Calculated properties

LaAgBiSb3O11 [No. 195] by r2SCAN meta-GGA -> shear modulus μ 56 GPa, Young's modulus (Y) 146 GPa